- La3ScS6 (Pnnm): DFT (r2SCAN) hole effective mass along [010] 0.35 m_0, hole effective mass along the c axis 1.1 m_0, hole effective mass along the a axis 1.4 m_0